First-principles data

According to DFT-HSE06, NaLiO (Pnma) has a calculated band gap of 4.09 eV.